Simulation summary

formula & symmetry & case & method & remark & ΔE relative to P3m1 [meV atom⁻¹] \\
\hline
6H-SiC & No. 186 & P63mc configuration 2 prior to optimization & PBE+D3(BJ) & doubtful: it includes the strain energy of another functional's geometry & -0.26 \\